compound & case & theory & remark & result \\
\hline
an O vacancy with added H near the interface of amorphous HfO2 on amorphous SiO2 & 5.5 Å into the amorphous SiO2 from interface 1 & HSE06 & one site in one model; the passivant doesn't stay bonded at the defect; this method missed its lab check & E(+3/+1) − E_V, with E_V of amorphous HfO2 0.71 eV \\
O vacancy with added N near the amorphous HfO2/amorphous Al2O3 interface & 0.1 Å into the amorphous Al2O3 from interface 1 & HISS & one site in one model; a metastable level in HSE06; includes a wider rearrangement of the stack; the same calculation in HSE06 missed its lab check & E(+3/+2) − E_V, with E_V of amorphous HfO2 1.71 eV; E(0/-1) − E_V, with E_V of amorphous HfO2 2.91 eV \\